[r²SCAN+rVV10] AgPuBr5 (C2/c): mean electron mass = 8.90 m_e
[r2SCAN] Y5Au4Ga (P4/mmm): nearest neighbours (Y–Au) = 3.09 Å, nearest neighbours (Y–Ga) = 3.10 Å
[r2SCAN] MgZrTi2 (P4mm): electrons per atom (filled shells, Zr 4d) = 3.4, band centre from the Fermi level (filled shells, Zr 4d) = -1.30 eV, electrons per atom (filled shells, Ti 3d) = 2.9, band centre from the Fermi level (filled shells, Ti 3d) = -1.15 eV
[r2SCAN] Ti4TaRu (C2/m): mean Bader basin volume (Ti) = 12.2 Å³, mean Bader basin volume (Ta) = 23.6 Å³, mean Bader basin volume (Ru) = 25.5 Å³
[r2SCAN] MnNi3 (Cmmm): interband ε2 (3 eV) = 14, interband ε2 (5 eV) = 7.8
[r2SCAN] Cu5ZnSb (P4/mmm): elastic constant (C11) = 123 GPa, elastic constant (C12) = 123 GPa, elastic constant (C13) = 100 GPa, elastic constant (C33) = 164 GPa, elastic constant (C44) = 49.3 GPa, elastic constant (C66) = 78.5 GPa
[r2SCAN] YPt4Al (Cmmm): electrons per atom (filled shells, Y 4d) = 1.9, band centre from the Fermi level (filled shells, Y 4d) = -3.20 eV, electrons per atom (filled shells, Pt 5d) = 9.0, band centre from the Fermi level (filled shells, Pt 5d) = -3.50 eV, electrons per atom (filled shells, Al 3p) = 2.2, band centre from the Fermi level (filled shells, Al 3p) = -4.37 eV
[r2SCAN] Mg4Rh3Ag (I4/mmm): volume = 15.3 Å³/atom
[r²SCAN+U+rVV10] TlMnFe2Br8 (Cm): nearest neighbours (Fe–Br) = 2.32 Å, nearest neighbours (Mn–Br) = 2.59 Å, nearest neighbours (Tl–Br) = 3.19 Å
[r2SCAN] ZnAl2(SeO3)4 (Pc): elastic constant (C11) = 124 GPa, elastic constant (C12) = 50.9 GPa, elastic constant (C13) = 43.7 GPa, elastic constant (C22) = 109 GPa, elastic constant (C23) = 51.0 GPa, elastic constant (C33) = 99.4 GPa
[r²SCAN+U shifted to the HSE06 gap] BaFe(BO3)2 (P-1): refractive index at long wavelengths = 2.44, electronic permittivity = 5.95, birefringence at long wavelengths = 1.045, birefringence at 589 nm = 0.336, onset of direct absorption at 1 per μm = 1.45 eV, calculated onset above band gap = 0.13 eV
[r2SCAN] SrHfZr2N4 (R3m): states at Fermi level with spin-orbit coupling = 0.21 per eV per atom
[r2SCAN] La2Mn3RhP4 (P-4m2) (remark: metallic, and in good metals electrons carry most of the heat): bulk over shear modulus = 2.36, longitudinal sound speed = 4.49 km/s, transverse sound speed = 2.34 km/s, mean sound speed = 2.62 km/s, Debye temperature = 296 K, minimum lattice thermal conductivity = 0.74 W/(m K)
[HSE06] KTlAl2Br8 (R-3): calculated band gap = 5.63 eV
[r²SCAN shifted to the HSE06 gap with spin–orbit coupling] LuSAt (Pmmn): refractive index at 589 nm (along a) = 2.68, refractive index at 589 nm (along b) = 2.40, refractive index at 589 nm (along c) = 2.46
[r2SCAN] KBaPb4 (F-43m): absorption of a small sphere in water (400 to 700 nm) = 40 μm²/μm³, absorption of a small sphere in water (700 to 1350 nm) = 2.5 μm²/μm³
[r2SCAN] Ca2Pd6Ge (C2/m): reflectance (450 nm) = 51 %, reflectance (550 nm) = 54 %, reflectance (633 nm) = 57 %, reflectance (650 nm) = 58 %
[r²SCAN+rVV10] Sc2Te3 (scandium sesquitelluride) (P-31c): mean Bader charge (Sc) = 1.69 e, mean Bader charge (Te) = -1.12 e
[r2SCAN] Rh2Te (P-62m): colour CIELAB (L*) = 77, colour CIELAB (a*) = 1, colour CIELAB (b*) = -2, colour CIELAB (C*) = 3
[r²SCAN+rVV10] Ba2CrSe4 (Pnma): net moment = 0.29 μB/atom
[r2SCAN] ZrCoSn (P-62m): electrons per atom (filled shells, Sn 5p) = 3.0, band centre from the Fermi level (filled shells, Sn 5p) = -3.46 eV
[r2SCAN] TiMnCoRh (F-43m): electrons per atom (filled shells, Ti 3d) = 2.8, band centre from the Fermi level (filled shells, Ti 3d) = -2.62 eV, electrons per atom (filled shells, Mn 3d) = 5.6, band centre from the Fermi level (filled shells, Mn 3d) = -2.83 eV, electrons per atom (filled shells, Co 3d) = 7.8, band centre from the Fermi level (filled shells, Co 3d) = -2.26 eV
[r²SCAN+rVV10] PrPm2In3Te6 (C2/m): states at Fermi level with spin-orbit coupling = 0.03 per eV per atom
[r²SCAN+U] Cu2InF6 (P-1): electrons per atom (filled shells, Cu 3d) = 9.5, band centre from the valence band top (filled shells, Cu 3d) = -2.84 eV, electrons per atom (filled shells, In 5s) = 0.4, band centre from the valence band top (filled shells, In 5s) = -8.43 eV, electrons per atom (filled shells, In 5p) = 0.5, band centre from the valence band top (filled shells, In 5p) = -6.80 eV
[r²SCAN+rVV10] C18H14N4O2 (P-1): electron mass (at 15° from [1−1−1]) = 0.92 m_e, electron mass (at 22° from the normal to the bc plane) = 3.2 m_e, electron mass (at 17° from [11−1]) = 8.0 m_e
[r2SCAN] huntite-type yttrium gallium borate (R32): gap slope with pressure = 63.0 meV/GPa, calculated gap slope with log volume = -11.8 eV, hydrostatic bulk modulus = 188 GPa
[r²SCAN+rVV10] CaLaAsS (R3m): distance to the next valence band = 0.00 eV
[r2SCAN] Ag3Pb4F12 (Im-3): nearest neighbours (Ag–F) = 2.26 Å, nearest neighbours (Pb–F) = 2.44 Å
[r²SCAN+rVV10] Y6GaSb2 (P-62m): log moment slope with log volume = 0.53, hydrostatic bulk modulus = 64.2 GPa
[r2SCAN] Cs2Pb2(CO3)3 (I213): volume = 16.3 Å³/atom
[r2SCAN] MgCu5Zn2 (Immm): nearest neighbours (Cu–Zn) = 2.46 Å, nearest neighbours (Mg–Mg) = 2.67 Å
[r2SCAN] K5PuO6 (C2/m): site moments (Pu) = 1.20 μB